First-principles data

gaseous HfO(OH)2⁺, doublet, cation of: dihydroxooxohafnium
functional: ωB97X-D3(BJ)
Hirshfeld charge on the Hf atom: 1.33 e
Hirshfeld charge on the lone O on the central Hf: -0.17 e
Hirshfeld charge on each hydroxo ligand: -0.08 e
Hirshfeld spin population on the Hf atom: 0.04
Hirshfeld spin population on the lone O on the central Hf: 0.93
Hirshfeld spin population on each hydroxo ligand: 0.02

gaseous HfHCl⁺, doublet, cation of: chlorohydridohafnium
functional: ωB97X-D3(BJ)
Hirshfeld charge on the Hf atom: 1.11 e
Hirshfeld charge on the H atom: -0.10 e
Hirshfeld charge on the Cl atom: -0.01 e
Hirshfeld spin population on the Hf atom: 0.98
Hirshfeld spin population on the H atom: 0.01
Hirshfeld spin population on the Cl atom: 0.01